We ran RPBE-D3//r²SCAN+rVV10 on EtOH adsorbed on amorphous HfO2 with 6.7 F per nm² (0.84 intact molecules per nm²) (remark: not checked against measurements; one small patch, and a learned potential made the glass; the surface is metastable, as it has a lower form; a bond of the surface opens) and found that its adsorption energy, defined as E(adsorbate/surface) − E(surface) − E(free adsorbate) is -1.31 eV.
We ran CCSD(T)-corrected RPA+rSE//r²SCAN+rVV10 on H2S adsorbed on Si(100)-(2×1), with one NH2 and one H on each dimer, and every NH2 on the same side of the row (coverage 0.85 per nm², intact) (remark: not checked against measurements) and found that its adsorption energy, defined as E(adsorbate/surface) − E(surface) − E(free adsorbate) is -0.30 eV.
We ran ωB97M-V//r²SCAN+rVV10 on MeNH2 adsorbed on amorphous SiO2 with 4.1 OH per nm² (coverage 0.69 per nm², intact) (remark: the same calculation in r2SCAN+rVV10 missed its lab check; one small patch, and a learned potential made the glass; the surface is metastable, as it has a lower form) and found that its adsorption energy, defined as E(adsorbate/surface) − E(surface) − E(free adsorbate) is -0.89 eV.
We ran vdW-DF2 on Sn(NMe2)4 adsorbed on TiN(111), with a full layer of O in the places of the next N, and H on one O in three (1.08 intact molecules per nm²) (remark: not checked against measurements; an idealized termination; at best metastable, as a reacted form is lower in r2SCAN+rVV10) and found that its adsorption energy, defined as E(adsorbate/surface) − E(surface) − E(free adsorbate) is -1.15 eV.
We ran r²SCAN+rVV10//rev-vdW-DF2 on Al(CH$_3$)F$_2$ on Mo(321) (remark: the same calculation in rev-vdW-DF2 missed its lab check) and found that its energy of adsorption (negative = exothermic) is -2.83 eV and its energy of formation from Al(s), CH$_4$(g), HF(g) and H$_2$(g) is -4.86 eV.
When NO adsorbed on hydroxylated α-Al2O3(0001), with 15.3 bridging OH per nm² (coverage 0.73 per nm², intact) is calculated with r²SCAN+rVV10 (remark: not checked against measurements), the adsorption energy, defined as E(adsorbate/surface) − E(surface) − E(free adsorbate) is -0.30 eV.
We ran ωB97M-V//r²SCAN+rVV10 on acetylacetone (enol) adsorbed on bare Ge(100), with buckled dimers (p(2×2)) (0.78 intact molecules per nm²) (remark: the same calculation in r2SCAN+rVV10 missed its lab check) and found that its adsorption energy, defined as E(adsorbate/surface) − E(surface) − E(free adsorbate) is -1.51 eV.
We ran HSE06-D3//r²SCAN+rVV10 on SiMe4 adsorbed on β-Si3N4(0001) with 6.0 F and 6.0 NH per nm² (coverage 0.67 per nm², intact) (remark: not checked against measurements) and found that its adsorption energy, defined as E(adsorbate/surface) − E(surface) − E(free adsorbate) is -0.42 eV.
When Ru(C6H6)(chd) adsorbed on Ru(0001) precovered with 1.3 chd per nm² (1.59 nm² cell, chd: 1,3-cyclohexadiene) is calculated with RPBE//rev-vdW-DF2 (remark: the same calculation in rev-vdW-DF2 missed its lab check on clean surfaces; the search may have missed a lower arrangement of the layer), the energy of adsorption (negative = exothermic) is 0.93 eV and the coverage-induced change in adsorption energy from the clean surface (positive if weaker) is 0.74 eV.